Calculated properties

DFT (LDA) predicts that RuCoNiSi6 [P3m1] (-1.5% biaxial strain in the (0001) plane) (remark: doubtful) has an εzz (z normal to the (0001) plane) of 2.052 %.
hybrid DFT (HSE06) gives ordered Hf₀.₅Zr₀.₅O₂ [P4̄m2] (20 GPa) a calculated energy gap of 5.88 eV.
DFT (r2SCAN) predicts that Ba2TiPbO6 [P4/mmm] has a V/N of 14.3 Å3/atom.
DFT (r2SCAN) gives Ni₃CoRb₄F₁₂ [R3̄m] a largest local spin magnetic moment μ_spin of 2.730 μ_B.
DFT (r2SCAN) gives GaAlAsBi [I212121] (+2% biaxial strain in the (001) plane) an energy difference ΔE with respect to the unstrained lattice of 5.747 meV per atom and an average in-plane stress (σxx + σyy)/2 (tensile > 0) of 1.679 GPa.
hybrid DFT (HSE06) predicts that a 2D sheet of nickelous oxide (in-plane εxx = εyy = +2%) (remark: doubtful: the run may have ended in a false, metastable or unconverged electronic or spin state) has a total magnetic moment per atom of 0.72 μ_B/atom.
DFT (PBEsol) predicts that V₂Ti₃N₅ [R3̄m] (+3% uniaxial deformation along [0001], cell otherwise fixed) has a calculated energy gap of 0.00 eV.
MACE-MPA-0 (machine-learned potential) predicts that Cd₅S₂SeTe₂ [R3m] ((0001) biaxial strain, ε = +2%) has a V/N of 32.0 Å3/atom.